Calculated properties

[r²SCAN+rVV10] β-Si3N4(0001) (NH2: 6.0/nm², NH: 6.0/nm²), reaction N-GaEt2* + N2H4 → N-GaEt(NHNH2)* + C2H6 (co-reactant's ligand exchange; following N-H* + GaEt3 → N-GaEt2* + C2H6; the grafted Ga is bonded to one N and one NH2 of the surface), 1.50 nm² supercell: d(Ga–N) of the new bond in the product = 1.94 Å, d(H–N) of the new bond in the product = 1.02 Å